{"compound": "gas-phase reaction Hf(MeCp)2(CH3)2 + B(OH)(OSiH3)2 → Hf(OB(OSiH3)2)(MeCp)(CH3)2 + MeCpH", "system": "second reactant: a molecular model of boron's hydroxyl; surface modeled: silica; MeCpH: 1-methylcyclopentadiene", "method": "ωB97X-D3(BJ)", "Hf–O internuclear separation for the new bond in the first-listed product [Å]": 1.96, "Mayer's bond order for the new hafnium-oxygen bond in the first-listed product": 0.90, "Hirshfeld charge q(Hf) in the first product [e]": 0.68, "interatomic distance R(H-C) of the newly created bond in the second product [Å]": 1.11, "H-C Mayer BO (bond formed, product 2)": 0.92}
{"compound": "gas-phase reaction HfCl4 + SiF(OH)(OSiH3)2 → Hf(OSiF(OSiH3)2)Cl3 + HCl", "system": "second reactant: a molecular model of a silanol beside a fluoride; surface modeled: silica", "method": "ωB97X-D3(BJ)", "Hf–O internuclear separation for the new bond in the first-listed product [Å]": 1.92, "Mayer's bond order for the new hafnium-oxygen bond in the first-listed product": 1.07, "Hirshfeld charge q(Hf) in the first product [e]": 0.71, "interatomic distance R(H-Cl) of the newly created bond in the second product [Å]": 1.28, "H-Cl Mayer BO (bond formed, product 2)": 0.99}
{"compound": "intermediate formed during Hf–O scission of the HfO2 model cluster Hf(OH)3-OHf(OH)3 by aqueous NH3", "system": "3 further explicit waters, etchant at 1 mol/L, a path on which the metal first binds the new group; at this point: with the bond whole and a new group other than water on the metal", "method": "B3LYP-D4/C-PCM", "Hf–O(leaving group) distance [Å]": 2.209, "new Hf–N bond length [Å]": 2.399, "∠(new bond, bond to LG) [degrees]": 85}
{"compound": "transition state of the gas-phase reaction Hf(CH3O)3Cp + SiH3NHSiH3 → Hf(N(SiH3)2)(CH3O)2Cp + CH3OH", "system": "singlet path; second reactant: a molecular model of an imide bridge; surface modeled: silicon nitride", "method": "ωB97X-D3(BJ)", "breaking Hf–O bond length [Å]": 2.19, "Hf-O Mayer bond order (breaking bond)": 0.56, "breaking H–N bond length [Å]": 1.28, "H-N Mayer bond order (breaking bond)": 0.43, "length of the developing hafnium–nitrogen bond [Å]": 2.34, "Mayer bond order of the incipient Hf···N bond": 0.47}
{"compound": "gas-phase reaction Hf(CH3O)3Cp + Si(OH)(CH3)(OSiH3)2 → Hf(OSi(CH3)(OSiH3)2)(CH3O)2Cp + CH3OH", "system": "second reactant: a molecular model of a silanol beside a methyl; surface modeled: a low-k organosilicate", "method": "ωB97X-D3(BJ)", "Hf–O internuclear separation for the new bond in the first-listed product [Å]": 1.98, "Mayer's bond order for the new hafnium-oxygen bond in the first-listed product": 0.88, "Hirshfeld charge q(Hf) in the first product [e]": 0.74, "interatomic distance R(H-O) of the newly created bond in the second product [Å]": 0.96, "H-O Mayer BO (bond formed, product 2)": 0.98}
{"compound": "the gas-phase reaction HfCp2Cl2 + SiF(OH)(OSiH3)2 → Hf(OSiF(OSiH3)2)CpCl2 + CpH", "system": "second reactant: a molecular model of a silanol beside a fluoride; surface modeled: silica", "method": "ωB97X-D3(BJ)", "Hf–O internuclear separation for the new bond in the first-listed product [Å]": 1.95, "Mayer's bond order for the new hafnium-oxygen bond in the first-listed product": 0.96, "Hirshfeld charge q(Hf) in the first product [e]": 0.64, "interatomic distance R(H-C) of the newly created bond in the second product [Å]": 1.11, "H-C Mayer BO (bond formed, product 2)": 0.92}
{"compound": "the second intermediate in the aqueous cleavage of the Hf-O bond of Hf(OH)3-OSi(OH)3 (a cluster model of a silicate of Hf) by HCl", "system": "3 further explicit waters, etchant at 1 mol/L, its parts already together, a path on which the metal first binds the new group; at this point: with the bond whole and a new group other than water on the metal", "method": "B3LYP-D4/C-PCM", "Hf–O(leaving group) distance [Å]": 2.344, "new Hf–Cl bond length [Å]": 2.555, "∠(new bond, bond to LG) [degrees]": 84}
{"compound": "reactant complex of the gas-phase reaction Hf(CH3O)3Cp + HOSiH2OSiH2OH → Hf(OSiH2OSiH2OH)(CH3O)2Cp + CH3OH", "system": "singlet; path: direct proton transfer from the second OH; second reactant: a molecular model of a pair of neighbouring silanols; surface modeled: silica", "method": "ωB97X-D3(BJ)", "r(Hf–O) of the scissile bond [Å]": 2.01, "Mayer bond index of the Hf-O bond that the reaction cleaves": 0.86, "r(H–O) of the scissile bond [Å]": 0.98, "r_Hf–O (bond formed during the reaction) [Å]": 2.23, "Hf-O MBO (bond formed on reaction)": 0.39, "H···O separation for the shorter bond made in the reaction [Å]": 1.83}
{"compound": "first transition state in the aqueous cleavage of the Hf-O bond of Hf(OH)3-OY(OH)2(H2O) (a cluster model of doped or mixed HfO2) by HCl", "system": "3 further explicit waters, etchant at 1 mol/L, its parts already together, a path on which the metal first binds the new group; at this point: Hf-Cl forms", "method": "B3LYP-D4/C-PCM", "Hf–O(leaving group) distance [Å]": 2.166, "imaginary frequency (absolute value) [cm-1]": 124, "r(Hf–Cl, forming) [Å]": 3.170, "angle between the incoming and leaving groups at the reaction center [degrees]": 79}
{"compound": "gas-phase reaction HfCl4 + C6H5OH → Hf(OC6H5)Cl3 + HCl", "system": "second reactant: a molecular model of a phenolic hydroxyl; surface modeled: an oxidised carbon mask, or a resist", "method": "ωB97X-D3(BJ)", "Hf–O internuclear separation for the new bond in the first-listed product [Å]": 1.89, "Mayer's bond order for the new hafnium-oxygen bond in the first-listed product": 1.10, "Hirshfeld charge q(Hf) in the first product [e]": 0.72, "interatomic distance R(H-Cl) of the newly created bond in the second product [Å]": 1.28, "H-Cl Mayer BO (bond formed, product 2)": 0.99}
{"compound": "the reactant complex of the gas-phase reaction Hf(CH3O)(MeCp)2(CH3) + Si(OH)(NH2)3 → Hf(OSi(NH2)3)(MeCp)2(CH3) + CH3OH", "system": "singlet; second reactant: a molecular model of a silanol on nitride; surface modeled: silicon nitride", "method": "ωB97X-D3(BJ)", "r(Hf–O) of the scissile bond [Å]": 1.97, "Mayer bond index of the Hf-O bond that the reaction cleaves": 0.88, "r(H–O) of the scissile bond [Å]": 0.98, "Mayer bond index of the H-O bond that the reaction cleaves": 0.84, "r_Hf–O (bond formed during the reaction) [Å]": 3.92, "Hf-O MBO (bond formed on reaction)": 0.05}
{"compound": "third transition state in the aqueous cleavage of the Hf-O bond of Hf(OH)3-OTi(OH)3 (a cluster model of doped or mixed HfO2) by H2O2 (keeping its O-O bond)", "system": "3 further explicit waters, etchant at 1 mol/L, a path on which the metal first binds the new group; at this point: Hf-O breaks", "method": "B3LYP-D4/C-PCM", "Hf–O(leaving group) distance [Å]": 3.251, "imaginary frequency (absolute value) [cm-1]": 104}